First-principles data

Within transition-state theory on r2SCAN-D4//PBE0-D3(BJ), the gas-phase reaction Se(OiPr)2 + H2O → Se(OH)(OiPr) + iPrOH (remark: not checked against measurements; the barrier from the reactants' complex may be much higher) is found to have a lg(k′/s⁻¹) at 200 °C and 100 Pa coreactant partial pressure, pseudo-first-order of -8.9, a lg(k′/s⁻¹) at 300 °C and 100 Pa coreactant partial pressure, pseudo-first-order of -7.0 and a lg(k′/s⁻¹) at 400 °C and 100 Pa coreactant partial pressure, pseudo-first-order of -5.6.
Within transition-state theory on PBE0-D3(BJ), the gas-phase reaction Co(Me-amd)3 + H2O → Co(OH)(Me-amd)2 + HMe-amd (Me-amd: N,N'-dimethylacetamidinato) (remark: not checked against measurements; the saddle lies below the separated products; the products need a change of spin; the barrier from the reactants' complex may be much higher) is found to have a lg(k′/s⁻¹) at 200 °C and 100 Pa coreactant partial pressure, pseudo-first-order of -3.3, a lg(k′/s⁻¹) at 300 °C and 100 Pa coreactant partial pressure, pseudo-first-order of -2.3 and a lg(k′/s⁻¹) at 400 °C and 100 Pa coreactant partial pressure, pseudo-first-order of -1.6.
the gas-phase reaction InI3 + H2O → InI2(OH) + HI was studied in transition-state theory on CCSD(T)//ωB97M-V (remark: not checked against measurements; the saddle lies below the separated products; the barrier from the reactants' complex may be much higher), where its lg(k′/s⁻¹) at 200 °C and 100 Pa coreactant partial pressure, pseudo-first-order equals -5.7, its lg(k′/s⁻¹) at 300 °C and 100 Pa coreactant partial pressure, pseudo-first-order equals -4.0 and its lg(k′/s⁻¹) at 400 °C and 100 Pa coreactant partial pressure, pseudo-first-order equals -2.9.
Within transition-state theory on r2SCAN-D4//PBE0-D3(BJ), the gas-phase reaction Te(SiMe3)2 + NH3 → Te(SiMe3)(NH2) + SiHMe3 (remark: not checked against measurements; the barrier from the reactants' complex may be much higher) is found to have a lg(k′/s⁻¹) at 200 °C and 100 Pa coreactant partial pressure, pseudo-first-order of -28.7, a lg(k′/s⁻¹) at 300 °C and 100 Pa coreactant partial pressure, pseudo-first-order of -23.1 and a lg(k′/s⁻¹) at 400 °C and 100 Pa coreactant partial pressure, pseudo-first-order of -19.2.
the gas-phase reaction MoCp(allyl)(CO)2 + NH3 → Mo(allyl)(NH2)(CO)2 + CpH was studied in transition-state theory on CCSD(T)//PBE0-D3(BJ) (remark: not checked against measurements; the barrier from the reactants' complex may be much higher), where its lg(k′/s⁻¹) at 200 °C and 100 Pa coreactant partial pressure, pseudo-first-order equals -22.5, its lg(k′/s⁻¹) at 300 °C and 100 Pa coreactant partial pressure, pseudo-first-order equals -18.2 and its lg(k′/s⁻¹) at 400 °C and 100 Pa coreactant partial pressure, pseudo-first-order equals -15.1.
the gas-phase reaction ZrI4 + NH3 → ZrI3(NH2) + HI was studied in transition-state theory on PBE0-D3(BJ) (remark: not checked against measurements; the saddle lies below the separated products; the barrier from the reactants' complex may be much higher), where its lg(k′/s⁻¹) at 200 °C and 100 Pa coreactant partial pressure, pseudo-first-order equals -3.8, its lg(k′/s⁻¹) at 300 °C and 100 Pa coreactant partial pressure, pseudo-first-order equals -2.5 and its lg(k′/s⁻¹) at 400 °C and 100 Pa coreactant partial pressure, pseudo-first-order equals -1.6.
the gas-phase reaction WMe6 + NH3 → WMe5(NH2) + CH4 was studied in transition-state theory on CCSD(T)//PBE0-D3(BJ) (remark: not checked against measurements; the barrier from the reactants' complex may be much higher), where its lg(k′/s⁻¹) at 200 °C and 100 Pa coreactant partial pressure, pseudo-first-order equals -5.4, its lg(k′/s⁻¹) at 300 °C and 100 Pa coreactant partial pressure, pseudo-first-order equals -4.1 and its lg(k′/s⁻¹) at 400 °C and 100 Pa coreactant partial pressure, pseudo-first-order equals -3.2.
Within transition-state theory on r2SCAN-D4//PBE0-D3(BJ), the gas-phase reaction LaEt3 + NH3 → LaEt2(NH2) + C2H6 (remark: not checked against measurements; the reactants first form a complex; the barrier from the reactants' complex may be much higher) is found to have a lg(k′/s⁻¹) at 200 °C and 100 Pa coreactant partial pressure, pseudo-first-order of 6.7, a lg(k′/s⁻¹) at 300 °C and 100 Pa coreactant partial pressure, pseudo-first-order of 6.1 and a lg(k′/s⁻¹) at 400 °C and 100 Pa coreactant partial pressure, pseudo-first-order of 5.7.
the gas-phase reaction Bi(OMe)3 + H2O → Bi(OH)(OMe)2 + MeOH was studied in transition-state theory on PBE0-D3(BJ) (remark: not checked against measurements; the barrier from the reactants' complex may be much higher), where its lg(k′/s⁻¹) at 200 °C and 100 Pa coreactant partial pressure, pseudo-first-order equals 1.0, its lg(k′/s⁻¹) at 300 °C and 100 Pa coreactant partial pressure, pseudo-first-order equals 1.2 and its lg(k′/s⁻¹) at 400 °C and 100 Pa coreactant partial pressure, pseudo-first-order equals 1.4.
the gas-phase reaction Sc(OEt)3 + NH3 → Sc(NH2)(OEt)2 + EtOH was studied in transition-state theory on CCSD(T)//PBE0-D3(BJ) (remark: not checked against measurements; the saddle lies below the separated products; the reactants first form a complex; the barrier from the reactants' complex may be much higher), where its lg(k′/s⁻¹) at 200 °C and 100 Pa coreactant partial pressure, pseudo-first-order equals -1.7, its lg(k′/s⁻¹) at 300 °C and 100 Pa coreactant partial pressure, pseudo-first-order equals -0.1 and its lg(k′/s⁻¹) at 400 °C and 100 Pa coreactant partial pressure, pseudo-first-order equals 1.0.
Within transition-state theory on PBE0-D3(BJ), the gas-phase reaction Y(EtCp)3 + H2O → Y(EtCp)2(OH) + EtCpH (remark: not checked against measurements; the saddle lies below the separated products; the barrier from the reactants' complex may be much higher) is found to have a lg(k′/s⁻¹) at 200 °C and 100 Pa coreactant partial pressure, pseudo-first-order of 1.7, a lg(k′/s⁻¹) at 300 °C and 100 Pa coreactant partial pressure, pseudo-first-order of 1.7 and a lg(k′/s⁻¹) at 400 °C and 100 Pa coreactant partial pressure, pseudo-first-order of 1.8.
Within transition-state theory on r2SCAN-D4//PBE0-D3(BJ), the gas-phase reaction Ni(dmamp)2 + HF → NiF(dmamp) + Hdmamp (dmamp: 1-dimethylamino-2-methyl-2-propoxo) (remark: not checked against measurements; the saddle lies below the separated products; a ground state's spin is unsure; the program warned about an electronic state; the reactants first form a complex; the products need a change of spin; the barrier from the reactants' complex may be much higher) is found to have a lg(k′/s⁻¹) at 200 °C and 100 Pa coreactant partial pressure, pseudo-first-order of 5.6, a lg(k′/s⁻¹) at 300 °C and 100 Pa coreactant partial pressure, pseudo-first-order of 5.1 and a lg(k′/s⁻¹) at 400 °C and 100 Pa coreactant partial pressure, pseudo-first-order of 4.8.
the gas-phase reaction Si(OiPr)4 + NH3 → Si(NH2)(OiPr)3 + iPrOH was studied in transition-state theory on PBE0-D3(BJ) (remark: not checked against measurements; the barrier from the reactants' complex may be much higher), where its lg(k′/s⁻¹) at 200 °C and 100 Pa coreactant partial pressure, pseudo-first-order equals -11.2, its lg(k′/s⁻¹) at 300 °C and 100 Pa coreactant partial pressure, pseudo-first-order equals -8.9 and its lg(k′/s⁻¹) at 400 °C and 100 Pa coreactant partial pressure, pseudo-first-order equals -7.2.
Within transition-state theory on r2SCAN-D4//PBE0-D3(BJ), the gas-phase reaction InMe2(OiPr) + NH3 → InMe2(NH2) + iPrOH (remark: not checked against measurements; the saddle lies below the separated products; the reactants first form a complex; the barrier from the reactants' complex may be much higher) is found to have a lg(k′/s⁻¹) at 200 °C and 100 Pa coreactant partial pressure, pseudo-first-order of 5.0, a lg(k′/s⁻¹) at 300 °C and 100 Pa coreactant partial pressure, pseudo-first-order of 5.3 and a lg(k′/s⁻¹) at 400 °C and 100 Pa coreactant partial pressure, pseudo-first-order of 4.8.
Within transition-state theory on ωB97M-V//PBE0-D3(BJ), the gas-phase reaction CoBr2 + H2 → CoHBr + HBr (remark: not checked against measurements; the saddle lies below the separated products; oxidative addition wasn't searched) is found to have a lg(k′/s⁻¹) at 200 °C and 100 Pa coreactant partial pressure, pseudo-first-order of -9.4, a lg(k′/s⁻¹) at 300 °C and 100 Pa coreactant partial pressure, pseudo-first-order of -6.7 and a lg(k′/s⁻¹) at 400 °C and 100 Pa coreactant partial pressure, pseudo-first-order of -4.8.
Within transition-state theory on PBE0-D3(BJ), the gas-phase reaction TiCp(NMe2)3 + H2O → Ti(NMe2)3(OH) + CpH (remark: not checked against measurements; the barrier from the reactants' complex may be much higher) is found to have a lg(k′/s⁻¹) at 200 °C and 100 Pa coreactant partial pressure, pseudo-first-order of -6.7, a lg(k′/s⁻¹) at 300 °C and 100 Pa coreactant partial pressure, pseudo-first-order of -5.1 and a lg(k′/s⁻¹) at 400 °C and 100 Pa coreactant partial pressure, pseudo-first-order of -4.0.
the gas-phase reaction Ta(OMe)5 + SiH4 → TaH(OMe)4 + SiH3(OMe) was studied in transition-state theory on CCSD(T)//PBE0-D3(BJ) (remark: not checked against measurements; the saddle lies below the separated products), where its lg(k′/s⁻¹) at 200 °C and 100 Pa coreactant partial pressure, pseudo-first-order equals -1.8, its lg(k′/s⁻¹) at 300 °C and 100 Pa coreactant partial pressure, pseudo-first-order equals -1.2 and its lg(k′/s⁻¹) at 400 °C and 100 Pa coreactant partial pressure, pseudo-first-order equals -0.8.
the gas-phase reaction BCl3 + NH3 → BCl2(NH2) + HCl was studied in transition-state theory on ωB97M-V//PBE0-D3(BJ) (remark: not checked against measurements; the barrier from the reactants' complex may be much higher), where its lg(k′/s⁻¹) at 200 °C and 100 Pa coreactant partial pressure, pseudo-first-order equals 0.6, its lg(k′/s⁻¹) at 300 °C and 100 Pa coreactant partial pressure, pseudo-first-order equals 1.0 and its lg(k′/s⁻¹) at 400 °C and 100 Pa coreactant partial pressure, pseudo-first-order equals 1.3.
the gas-phase reaction SiMe3(NEt2) + NH3 → SiMe2(NH2)(NEt2) + CH4 was studied in transition-state theory on ωB97M-V//PBE0-D3(BJ) (remark: not checked against measurements; the barrier from the reactants' complex may be much higher), where its lg(k′/s⁻¹) at 200 °C and 100 Pa coreactant partial pressure, pseudo-first-order equals -22.0, its lg(k′/s⁻¹) at 300 °C and 100 Pa coreactant partial pressure, pseudo-first-order equals -17.8 and its lg(k′/s⁻¹) at 400 °C and 100 Pa coreactant partial pressure, pseudo-first-order equals -14.8.
the gas-phase reaction Ru(EtCp)2 + NH3 → Ru(EtCp)(NH2) + EtCpH was studied in transition-state theory on ωB97M(2)//PBE0-D3(BJ) (remark: not checked against measurements; the saddle lies below the separated products; the barrier from the reactants' complex may be much higher), where its lg(k′/s⁻¹) at 200 °C and 100 Pa coreactant partial pressure, pseudo-first-order equals -25.6, its lg(k′/s⁻¹) at 300 °C and 100 Pa coreactant partial pressure, pseudo-first-order equals -19.4 and its lg(k′/s⁻¹) at 400 °C and 100 Pa coreactant partial pressure, pseudo-first-order equals -15.9.
the gas-phase reaction RuCp(dmpd) + NH3 → RuCp(NH2) + Hdmpd (dmpd: 2,4-dimethylpentadienyl) was studied in transition-state theory on CCSD(T)//PBE0-D3(BJ) (remark: not checked against measurements; the saddle lies below the separated products; the barrier from the reactants' complex may be much higher), where its lg(k′/s⁻¹) at 200 °C and 100 Pa coreactant partial pressure, pseudo-first-order equals -14.9, its lg(k′/s⁻¹) at 300 °C and 100 Pa coreactant partial pressure, pseudo-first-order equals -10.6 and its lg(k′/s⁻¹) at 400 °C and 100 Pa coreactant partial pressure, pseudo-first-order equals -7.5.
Within transition-state theory on PBE0-D3(BJ), the gas-phase reaction SeH2 + NH3 → SeH(NH2) + H2 (remark: not checked against measurements; the barrier from the reactants' complex may be much higher) is found to have a lg(k′/s⁻¹) at 200 °C and 100 Pa coreactant partial pressure, pseudo-first-order of -28.7, a lg(k′/s⁻¹) at 300 °C and 100 Pa coreactant partial pressure, pseudo-first-order of -23.2 and a lg(k′/s⁻¹) at 400 °C and 100 Pa coreactant partial pressure, pseudo-first-order of -19.3.
Within transition-state theory on r2SCAN-D4//PBE0-D3(BJ), the gas-phase reaction YCp3 + NH3 → YCp2(NH2) + CpH (remark: not checked against measurements; the saddle lies below the separated products; the barrier from the reactants' complex may be much higher) is found to have a lg(k′/s⁻¹) at 200 °C and 100 Pa coreactant partial pressure, pseudo-first-order of -2.3, a lg(k′/s⁻¹) at 300 °C and 100 Pa coreactant partial pressure, pseudo-first-order of -1.3 and a lg(k′/s⁻¹) at 400 °C and 100 Pa coreactant partial pressure, pseudo-first-order of -0.6.
the gas-phase reaction GeF4 + H2O → GeF3(OH) + HF was studied in transition-state theory on r2SCAN-D4//PBE0-D3(BJ) (remark: not checked against measurements; the barrier from the reactants' complex may be much higher), where its lg(k′/s⁻¹) at 200 °C and 100 Pa coreactant partial pressure, pseudo-first-order equals -1.0, its lg(k′/s⁻¹) at 300 °C and 100 Pa coreactant partial pressure, pseudo-first-order equals -0.3 and its lg(k′/s⁻¹) at 400 °C and 100 Pa coreactant partial pressure, pseudo-first-order equals 0.3.
Within transition-state theory on r2SCAN-D4//PBE0-D3(BJ), the gas-phase reaction Ir(MeCp)(chd) + H2O → Ir(OH)(chd) + MeCpH (chd: 1,3-cyclohexadiene) (remark: not checked against measurements; the saddle lies below the separated products; the barrier from the reactants' complex may be much higher) is found to have a lg(k′/s⁻¹) at 200 °C and 100 Pa coreactant partial pressure, pseudo-first-order of -11.6, a lg(k′/s⁻¹) at 300 °C and 100 Pa coreactant partial pressure, pseudo-first-order of -9.2 and a lg(k′/s⁻¹) at 400 °C and 100 Pa coreactant partial pressure, pseudo-first-order of -7.5.
Within transition-state theory on ωB97M-V//PBE0-D3(BJ), the gas-phase reaction Hf(NMe2)4 + H2O → Hf(NMe2)3(OH) + HNMe2 (remark: not checked against measurements; the reactants first form a complex; the barrier from the reactants' complex may be much higher) is found to have a lg(k′/s⁻¹) at 200 °C and 100 Pa coreactant partial pressure, pseudo-first-order of 4.4, a lg(k′/s⁻¹) at 300 °C and 100 Pa coreactant partial pressure, pseudo-first-order of 4.0 and a lg(k′/s⁻¹) at 400 °C and 100 Pa coreactant partial pressure, pseudo-first-order of 3.7.
the gas-phase reaction SiH2Br2 + HF → SiHFBr2 + H2 was studied in transition-state theory on CCSD(T)//PBE0-D3(BJ) (remark: not checked against measurements; the barrier from the reactants' complex may be much higher), where its lg(k′/s⁻¹) at 200 °C and 100 Pa coreactant partial pressure, pseudo-first-order equals -12.1, its lg(k′/s⁻¹) at 300 °C and 100 Pa coreactant partial pressure, pseudo-first-order equals -9.4 and its lg(k′/s⁻¹) at 400 °C and 100 Pa coreactant partial pressure, pseudo-first-order equals -7.5.
Within transition-state theory on CCSD(T)//PBE0-D3(BJ), the gas-phase reaction BiH3 + NH3 → BiH2(NH2) + H2 (remark: not checked against measurements; the barrier from the reactants' complex may be much higher) is found to have a lg(k′/s⁻¹) at 200 °C and 100 Pa coreactant partial pressure, pseudo-first-order of -16.8, a lg(k′/s⁻¹) at 300 °C and 100 Pa coreactant partial pressure, pseudo-first-order of -13.2 and a lg(k′/s⁻¹) at 400 °C and 100 Pa coreactant partial pressure, pseudo-first-order of -10.7.
Within transition-state theory on PBE0-D3(BJ), the gas-phase reaction AlEt2Cl + HF → AlEtFCl + C2H6 (remark: not checked against measurements; the reactants first form a complex; the barrier from the reactants' complex may be much higher) is found to have a lg(k′/s⁻¹) at 200 °C and 100 Pa coreactant partial pressure, pseudo-first-order of 5.4, a lg(k′/s⁻¹) at 300 °C and 100 Pa coreactant partial pressure, pseudo-first-order of 4.9 and a lg(k′/s⁻¹) at 400 °C and 100 Pa coreactant partial pressure, pseudo-first-order of 4.6.
the gas-phase reaction YI3 + H2O → YI2(OH) + HI was studied in transition-state theory on CCSD(T)//PBE0-D3(BJ) (remark: not checked against measurements; the saddle lies below the separated products; the reactants first form a complex; the barrier from the reactants' complex may be much higher), where its lg(k′/s⁻¹) at 200 °C and 100 Pa coreactant partial pressure, pseudo-first-order equals 4.3, its lg(k′/s⁻¹) at 300 °C and 100 Pa coreactant partial pressure, pseudo-first-order equals 4.8 and its lg(k′/s⁻¹) at 400 °C and 100 Pa coreactant partial pressure, pseudo-first-order equals 5.2.
the gas-phase reaction RhF3 + NH3 → RhF2(NH2) + HF was studied in transition-state theory on CCSD(T)//ωB97M-V (remark: not checked against measurements; the saddle lies below the separated products; a ground state's spin is unsure; the program warned about an electronic state; a large T1 diagnostic; the reactants first form a complex; the barrier from the reactants' complex may be much higher; at the collision or kT/h limit), where its lg(k′/s⁻¹) at 400 °C and 100 Pa coreactant partial pressure, pseudo-first-order equals 6.9.
the gas-phase reaction SiMe3(NHSiMe3) + NH3 → SiMe2(NH2)(NHSiMe3) + CH4 was studied in transition-state theory on ωB97M(2)//PBE0-D3(BJ) (remark: not checked against measurements; the barrier from the reactants' complex may be much higher), where its lg(k′/s⁻¹) at 200 °C and 100 Pa coreactant partial pressure, pseudo-first-order equals -21.2, its lg(k′/s⁻¹) at 300 °C and 100 Pa coreactant partial pressure, pseudo-first-order equals -17.1 and its lg(k′/s⁻¹) at 400 °C and 100 Pa coreactant partial pressure, pseudo-first-order equals -14.2.